Computed values

Calculations on monoclinic (P21/c) HfO2 with V on 3.12% of the cation sites and N on 1.56% of the anion sites (stress-free, one quasi-random Hf31VO63N cell) with r2SCAN+rVV10 yield a mean static permittivity (at fixed strain) of 17.9, a lowest principal static permittivity (at fixed strain) of 14.9, a middle principal static permittivity (at fixed strain) of 19.0 and a highest principal static permittivity (at fixed strain) of 19.9.